First-principles data

Q: What does DFT (r2SCAN) give for Au4Ba2Ga3Mg (space group P-4m2)?
A: The mean Ba Bader volume is 26.0 Å3, the mean Mg Bader volume is 7.6 Å3, the mean Au Bader volume is 29.9 Å3 and the mean Ga Bader volume is 18.0 Å3.

Q: What does DFT (r2SCAN) give for YScNi2Ga2 (space group P-3m1)?
A: The volume per atom is 17 A^3/atom.